Within optB88-vdW, neutral V<sub>Ag</sub> (next to 6 Ag and 6 Al) in Ag<sub>3</sub>Al<sub>5</sub> (P2/m, monoclinic) (supercell of 32 atoms, under silver-rich conditions) (remark: doubtful: it includes the strain energy of another functional's geometry) is found to have a formation energy E<sub>f</sub> of 0.41 eV.

A neutral Ag-on-Co antisite (next to 4 Ag, 6 Co and 2 Ni) in Co4Ni3Ag (P2/m) (32-atom cell, from the pure elements) was studied in MACE-MPA-0 (machine-learned potential), where its formation energy E<sub>f</sub> equals 0.74 eV.

Neutral V<sub>P</sub> (site 1 of 3) in Ga<sub>6</sub>N<sub>2</sub>P<sub>3</sub>As (P3m1, trigonal) (36-atom cell, chemical potentials of the pure elements) was studied in r²SCAN+D3(BJ)-ATM, where its formation energy E<sub>f</sub> equals 3.16 eV.

Neutral H<sub>i</sub> in ZrTiMoIr (F-43m, cubic) (32-atom cell, chemical potentials of the pure elements) was studied in r²SCAN+SOC, where its formation energy E<sub>f</sub> equals -0.11 eV.

Within MACE-MPA-0 (machine-learned potential), neutral V<sub>O</sub> (site 1 of 4) in LaTi<sub>2</sub>AlO<sub>6</sub> (Pmc2<sub>1</sub>, orthorhombic) (40-atom cell, chemical potentials of the pure elements) is found to have a formation energy E<sub>f</sub> of 5.36 eV.

Within r2SCAN, neutral F<sub>i</sub> in RbLiSiF<sub>6</sub> (P312, trigonal) (27-atom cell, chemical potentials of the pure elements) is found to have a formation energy E<sub>f</sub> of 0.64 eV.

Within LDA, a neutral P-on-In antisite (site 2 of 2) in In4Ga2P3Sb3 (C2) (24-atom cell, from the pure elements) (remark: doubtful: it includes the strain energy of another functional's geometry) is found to have a formation energy E<sub>f</sub> of 1.94 eV.

Within SevenNet-l3i5 (machine-learned potential), neutral O<sub>i</sub> in BaSr<sub>2</sub>Zn (C2/m, monoclinic) (32-atom cell, chemical potentials of the pure elements) is found to have a formation energy E<sub>f</sub> of -4.74 eV.

Neutral Al<sub>C</sub> (next to 6 W) in NbWAlC (P-3m1, trigonal) (32-atom cell, chemical potentials of the pure elements) was studied in optB88-vdW (remark: doubtful: it includes the strain energy of another functional's geometry), where its formation energy E<sub>f</sub> equals 4.59 eV.

Within HSE06, a neutral Co vacancy (site 2 of 2) in Sc5Co2Au (Fmmm) (32-atom cell, from the pure elements) (remark: doubtful: it includes the strain energy of another functional's geometry) is found to have a formation energy E<sub>f</sub> of 0.37 eV.

A neutral Pd vacancy (next to 12 Pd) in Pd4Ag (R-3m) (35-atom cell, Pd-rich) was studied in HSE06 (remark: doubtful: it includes the strain energy of another functional's geometry), where its formation energy E<sub>f</sub> equals 1.14 eV.

Neutral V<sub>Zn</sub> (site 1 of 8) in Zn<sub>8</sub>SSe<sub>7</sub> (P3m1, trigonal) (48-atom cell, chemical potentials of the pure elements) was studied in PBEsol, where its formation energy E<sub>f</sub> equals 3.26 eV.

Within BLYP, neutral Ge<sub>i</sub> in Ba<sub>2</sub>Pt<sub>6</sub>SnGe (C2/m, monoclinic) (30-atom cell, chemical potentials of the pure elements) (remark: doubtful: it includes the strain energy of another functional's geometry) is found to have a formation energy E<sub>f</sub> of 1.16 eV.

A neutral Nb vacancy in NbV5Mo2 (I4/mmm) (32-atom cell, from the pure elements) was studied in rVV10 (remark: doubtful: it includes the strain energy of another functional's geometry), where its formation energy E<sub>f</sub> equals 2.39 eV.

Within r2SCAN, neutral S<sub>i</sub> in Cd<sub>2</sub>Zn<sub>4</sub>S<sub>3</sub>Se<sub>3</sub> (P3m1, trigonal) (48-atom cell, chemical potentials of the pure elements) is found to have a formation energy E<sub>f</sub> of 1.62 eV.

A neutral Se vacancy (3-fold site) in In5Se8 (I-4m2) (26-atom cell, Se-rich) was studied in r2SCAN, where its formation energy E<sub>f</sub> equals -0.47 eV.

Within HSE06, neutral V<sub>S</sub> (site 9 of 9) in a sheet of HfSn<sub>4</sub>S<sub>9</sub>Se (30-atom cell, chemical potentials of the pure elements) is found to have a formation energy E<sub>f</sub> of 1.79 eV.

Neutral V<sub>In</sub> (site 2 of 3) in In<sub>3</sub>Ga<sub>4</sub>AlAs<sub>8</sub> (Cm, monoclinic) (32-atom cell, chemical potentials of the pure elements) was studied in r2SCAN (remark: doubtful), where its formation energy E<sub>f</sub> equals 3.54 eV.

A neutral P vacancy (site 4 of 4) in In6AlP7 (Cm) (28-atom cell, from the pure elements) was studied in r2SCAN, where its formation energy E<sub>f</sub> equals 3.46 eV.

A neutral H interstitial in Hf3Ti2Se9Te (P3m1) (45-atom cell, from the pure elements) was studied in HSE06+D3(BJ) (remark: doubtful: it includes the strain energy of another functional's geometry), where its formation energy E<sub>f</sub> equals 0.91 eV.

Within SevenNet-l3i5 (machine-learned potential), a neutral Ir vacancy (site 3 of 3) in W2Mo2Ir3Pt (Pmm2) (32-atom cell, from the pure elements) is found to have a formation energy E<sub>f</sub> of 2.75 eV.

Within LAK, neutral V<sub>In</sub> (site 1 of 2) in In<sub>3</sub>GaSb<sub>4</sub> (P-4m2, tetragonal) (32-atom cell, chemical potentials of the pure elements) (remark: doubtful: it includes the strain energy of another functional's geometry) is found to have a formation energy E<sub>f</sub> of 2.08 eV.

Neutral V<sub>Al</sub> (site 1 of 3) in InGa<sub>3</sub>Al<sub>4</sub>As<sub>8</sub> (C2, monoclinic) (32-atom cell, chemical potentials of the pure elements) was studied in PBEsol, where its formation energy E<sub>f</sub> equals 3.53 eV.

A neutral Hf vacancy in HfZrNb2Sn2 (I4mm) (30-atom cell, from the pure elements) was studied in r2SCAN, where its formation energy E<sub>f</sub> equals 2.82 eV.

Neutral Sb<sub>Sn</sub> in Sr<sub>2</sub>SnSb<sub>2</sub> (P4/mbm, tetragonal) (30-atom cell, chemical potentials of the pure elements) was studied in PBEsol, where its formation energy E<sub>f</sub> equals 0.05 eV.

Within HSE06, neutral V<sub>Cd</sub> in MgCdZn<sub>2</sub>O<sub>4</sub> (Cmmm, orthorhombic) (32-atom cell, chemical potentials of the pure elements) (remark: doubtful: it includes the strain energy of another functional's geometry) is found to have a formation energy E<sub>f</sub> of 5.19 eV.

Within HSE06, neutral V<sub>Ag</sub> (11-fold site) in Ni<sub>4</sub>Ag<sub>3</sub>In<sub>3</sub> (P-3m1, trigonal) (30-atom cell, chemical potentials of the pure elements) (remark: doubtful: it includes the strain energy of another functional's geometry) is found to have a formation energy E<sub>f</sub> of 1.10 eV.

A neutral In vacancy (next to 3 As and 1 Sb) in In4Ga3As4Sb3 (Cm) (42-atom cell, from the pure elements) was studied in HSE06 (remark: doubtful: it includes the strain energy of another functional's geometry), where its formation energy E<sub>f</sub> equals 2.09 eV.

Neutral V<sub>Ir</sub> (next to 4 Fe and 8 Ir) in FeIr<sub>2</sub> (C2/c, monoclinic) (supercell of 48 atoms, under iron-rich conditions) was studied in PBEsol, where its formation energy E<sub>f</sub> equals 1.89 eV.

A neutral Pt vacancy (next to 3 Se and 3 Te) in Hf2Pt2Se5Te3 (Pm) (24-atom cell, from the pure elements) was studied in SevenNet-l3i5 (machine-learned potential) (remark: doubtful: it includes the strain energy of another functional's geometry), where its formation energy E<sub>f</sub> equals 2.09 eV.

Within PBEsol, neutral V<sub>H</sub> in a sheet of YHBrI (36-atom cell, chemical potentials of the pure elements) is found to have a formation energy E<sub>f</sub> of 1.14 eV.

A neutral Al interstitial in In2GaAlP4 (Pc) (32-atom cell, from the pure elements) was studied in PBEsol, where its formation energy E<sub>f</sub> equals 2.74 eV.